{"compound": "amorphous In-Ga-O with In:Ga = 3:1", "system": "11 O atoms (those within 4 Å of the defect) at an O vacancy (charge 0; the missing O was bonded to 2 In and 2 Ga; nearest metals Ga at 1.5 Å, Ga at 1.7 Å, In at 2.5 Å, In at 2.7 Å and In at 3.6 Å)", "method": "r²SCAN", "remark": "not checked against measurements; a learned potential made the glass", "mean initial-state chemical shift in O 1s binding energy with respect to the same sites in the defect-free host [eV]": -0.05}
{"compound": "amorphous In-Ga-O with In:Ga = 1:5", "system": "11 O atoms (those within 4 Å of the defect) at an O vacancy (charge +2; the missing O was bonded to 3 Ga; nearest metals Ga at 1.6 Å, Ga at 2.0 Å, Ga at 2.1 Å, In at 2.9 Å and Ga at 3.6 Å)", "method": "r²SCAN", "remark": "not checked against measurements; a learned potential made the glass; without the cell's charged background, about 0.2 eV higher per unit of positive charge", "mean initial-state chemical shift in O 1s binding energy with respect to the same sites in the defect-free host [eV]": 0.36}